La5Ge2Se2 (P-3m1, #164) was studied in r2SCAN+D4, where its formation energy equals -1.44 eV/atom. MgBe4TeSe4 (Cc, #9) was studied in r2SCAN+rVV10, where its formation energy equals -0.92 eV/atom. Within r2SCAN+rVV10, Mg4CrZn5Sn6As16 (P-4) is found to have a formation energy of -0.24 eV/atom. HfZnAs2 (I-42d, #122) was studied in r2SCAN+rVV10, where its formation energy equals -0.41 eV/atom. Within BEEF-vdW, Tm4Ir3Pt9 (Pm-3m, #221) is found to have a formation energy of -0.91 eV/atom. In18RuMoReO36 (P3, #143) was studied in HSEsol, where its formation energy equals -1.64 eV/atom. Within r2SCAN, Zr10Te11 (P3m1, #156) (no spin) is found to have a formation energy of -0.99 eV/atom. Al3TiMo6N12 (P312, #149) was studied in r2SCAN, where its formation energy equals -0.98 eV/atom.